crystal & system & functional & shortest adsorbate–surface Hf–W distance (Hf of the adsorbate, W of the surface) [Å] & precursor Hf height relative to the top of the undisturbed layer (highest heavy atom) [Å] & net Bader charge of the adsorbed molecule [e] \\
\hline
clean W(110) & tetrakis(dimethylamido)hafnium adsorbed on a full inhibitor layer of (dimethylamino)trimethylsilane (bound by SiMe3(NMe2) → SiC5H14N* + ½ H2; 2.0 per nm²), less one molecule per cell,, 1.48 nm² supercell & r²SCAN+rVV10 & 2.97 & -2.2 & -0.47 \\